{"compound": "a-In-Zn-O (cation ratio In:Zn = 1:1)", "system": "O atom (bonded to 4 In; 3.99 Å from the defect) at interstitial H (charge -1; as a hydroxyl; nearest metals Zn at 2.5 Å, Zn at 2.5 Å, In at 2.6 Å, In at 2.9 Å and In at 3.1 Å)", "method": "HSE06 on r2SCAN geometries", "remark": "such values missed their lab check; a learned potential made the glass; it may ionize in a larger cell; metals trap two of the electrons, and in HSE06 such forms are almost never as stable as charge +1; includes a lasting rearrangement of the glass; the sign means little, as η is near 1", "¹⁷O C_Q [MHz]": -3.35}
{"compound": "amorphous In-Ga oxide (In:Ga = 1:2)", "system": "O atom (bonded to 1 In and 2 Ga at 1.81 to 2.08 Å), defect-free, quenched sample 8", "method": "DFT-r2SCAN", "remark": "such values missed their lab check; a learned potential made the glass", "¹⁷O C_Q [MHz]": 4.71, "electric-field-gradient (EFG) asymmetry η": 0.38}